{"formula": "monoclinic AgCd2CCl", "sg": "Pm", "case": "Hg_Ag center, 1 in 6", "xc": "r²SCAN+rVV10", "remark": "doubtful: it includes the strain energy of another functional's geometry", "substitution energy [eV]": 0.41}
{"formula": "tetragonal In4Sn3Pb", "sg": "I-42m", "case": "Al_Pb center, 1 in 4", "xc": "LDA", "remark": "doubtful: it includes the strain energy of another functional's geometry", "substitution energy [eV]": 0.36}
{"formula": "trigonal WSnS2Se2", "sg": "P3m1", "case": "tungsten-site vanadium, 1 in 4", "xc": "LDA", "remark": "doubtful: it includes the strain energy of another functional's geometry", "substitution energy [eV]": -0.79}
{"formula": "Mo3Sb7", "sg": "Im-3m", "case": "Pb substituting for Sb (7-fold site), 1 in 28", "xc": "PBE", "substitution energy [eV]": 1.07}
{"formula": "Li4SrSe2Br2", "sg": "P4/mmm", "case": "Te substituting for Se, 1 in 8", "xc": "MACE-MPA-0 (machine-learned potential)", "substitution energy [eV]": 0.64}
{"formula": "hexagonal TaMoS2Se2", "sg": "P-6m2", "case": "As_Se center, 1 in 8", "xc": "PBE+D3(BJ)", "substitution energy [eV]": 1.55}
{"formula": "monoclinic PtPdTe2S2", "sg": "Pm", "case": "Cl_S center (next to 2 Pd and 1 Pt), 1 in 8", "xc": "rev-vdW-DF2", "substitution energy [eV]": -0.08}
{"formula": "trigonal InAlAsSb", "sg": "P3m1", "case": "Te_Sb center, 1 in 9", "xc": "r2SCAN", "remark": "doubtful: it includes the strain energy of another functional's geometry", "substitution energy [eV]": 0.13}
{"formula": "hexagonal WMoTe4", "sg": "P-6m2", "case": "tungsten-site vanadium, 1 in 4", "xc": "rev-vdW-DF2", "substitution energy [eV]": -0.53}
{"formula": "4H-Ge", "case": "In_Ge center (site 1 of 2), 1 in 32", "xc": "PBEsol", "remark": "doubtful", "substitution energy [eV]": 0.66}
{"formula": "orthorhombic Mg7ZnO8", "sg": "Cmmm", "case": "F_O center (site 3 of 4), 1 in 16", "xc": "SevenNet-l3i5 (machine-learned potential)", "substitution energy [eV]": 1.23}
{"formula": "rock-salt NbC", "sg": "Fm-3m", "case": "Ta substituting for Nb, 1 in 16", "xc": "BLYP", "remark": "doubtful: it includes the strain energy of another functional's geometry", "substitution energy [eV]": -0.10}
{"formula": "rhombohedral InAlAsBi", "sg": "R3m", "case": "Se_As center, 1 in 7", "xc": "PET-OMat-S (machine-learned potential)", "substitution energy [eV]": -0.42}
{"formula": "Sn2GeSeTe2", "sg": "P3m1", "case": "S substituting for Te (6-fold site), 1 in 8", "xc": "r2SCAN", "substitution energy [eV]": -0.27}
{"formula": "beta-Si3N4", "case": "C_N center (site 2 of 2), 1 in 16", "xc": "PBE+D3(BJ)", "remark": "doubtful: it includes the strain energy of another functional's geometry", "substitution energy [eV]": 3.45}
{"formula": "monoclinic SiGe5N8", "sg": "Pm", "case": "B_Ge center (site 3 of 5), 1 in 10", "xc": "PBE", "remark": "doubtful: it includes the strain energy of another functional's geometry", "substitution energy [eV]": 0.18}